Calculated properties

| crystal | case | method | remark | net Cu growth per cycle (300 °C) [atoms/nm²] | net Cu growth per cycle (400 °C) [atoms/nm²] |
|---|---|---|---|---|---|
| thermal ALD of Cu on Cu(111) from Cu(hfac)(cod), then chd | doses: 10 Pa for 2 s then 100 Pa for 10 s, with 5 s purges, chd: 1,3-cyclohexadiene, cod: 1,5-cyclooctadiene, hfac: hexafluoroacetylacetonate | a mean-field microkinetic model on r2SCAN+rVV10//rev-vdW-DF2 (worse than guessing on published processes) | this model missed its lab check; the precursor already loosens a ligand as it lands; the model has no sink for the precursor's carbon, so any that stays limits growth; self-limited growth; growth that counts as self-limited may still rise with the dose | 1.9 | 1.8 |